First-principles data

With HSE06 hybrid DFT, we obtain for Hf2TiIrO8 (space group C2/m, #12) (under biaxial strain of -4.5% in the (001) plane) a magnetization M of 0.08 μB per atom. Calculations on NbWRu2Ni4Si10 (space group C2, #5) (at p = 3 GPa) with DFT (PBEsol) yield a V/N of 14.0 Å3/atom. With MACE-MPA-0 (machine-learned potential), we obtain for Co8Pt (space group I4/mmm) (-0.5% uniaxial strain along [110]) a V/N of 11.5 Å3/atom. Calculations on SrCuSe2 (space group P4/mmm, #123) with DFT (PBEsol) yield a V/N of 24.3 Å3/atom. Calculations on Zr2Cr2CN3 (space group Imm2) with SevenNet-l3i5 (machine-learned potential) (remark: without LO-TO splitting) yield a highest Γ-point phonon frequency of 684 cm⁻¹. Calculations on LuInSc2Tl4Se8 (space group C2/m) (at 2 GPa) with DFT (PBEsol) yield an optical reflectivity at a wavelength of 589 nm of 39.69 %, a 589 nm refractive index of 4.298, an imaginary part of the refractive index at 589 nm of 0.661, a 193 nm refractive index of 1.050 and an imaginary part of the refractive index at 193 nm of 2.090. Calculations on ReFe (space group Pmma, #51) with PBEsol+DMFT yield a long-time d-shell moment in the paramagnet (maximum over sites) of 0.283 μB, a largest instantaneous d-electron local moment of 1.794 μB and a quasiparticle mass renormalisation of 1.331. With HSE06 hybrid DFT, we obtain for Rh2Pt4In7Sn (space group Pm, #6) (under uniaxial strain of +1.6% in the [100] direction) a calculated bandgap energy of 0.00 eV. Calculations on RbKBrI (space group P4/mmm, #123) (under biaxial strain of -1.6% in the (110) plane) with PBE0@PBE yield a calculated lowest direct bandgap of 5.952 eV. Calculations on Sc5P4S (space group I4/mmm, #139) (at p = 6 GPa) with r2SCAN meta-GGA yield a V/N of 17.6 Å3/atom. With BLYP, we obtain for SnGe3SSe3 (space group Cm, #8) a calculated bandgap energy of 0.21 eV. Calculations on Mn2PtPdNi2 (space group P4/mmm) with SCAN yield a DOS within ~0.2 eV of EF of 0.551 states/eV per atom, a spin polarisation near the Fermi level of -41.99 % and a largest local magnetic moment (spin contribution) of 3.932 μB. Calculations on tin disulfide (space group R-3m, #166) (at p = 4 GPa) with rev-vdW-DF2 yield a harmonic mean of the directional hole effective masses of 0.620 mₑ. With r2SCAN+rVV10, we obtain for MoSnO2 (space group P3m1) a unit-cell parameter a of 2.924 angstrom, a lattice constant c of 7.194 angstrom, a mass per unit volume of 7.691 g/cc and a mean nearest-neighbour distance of 2.152 angstrom. With MVS, we obtain for TiNb3CN3 (space group R3m, #160) a DOS within ~0.2 eV of EF of 0.339 states/eV per atom. With TASK, we obtain for NiHgF6 (space group R-3) (remark: doubtful) a CBM effective mass of 5.03 mₑ.